PET-MAD-S 1.6 (machine-learned potential) gives SrPb5Si2Cl4 in C2/m (remark: doubtful: the cell and its end members may not have kept one structure) a mixing energy relative to Sr₃SiCl₂ and Pb₃SiCl₂ in the Immm structure of -86.03 meV atom⁻¹.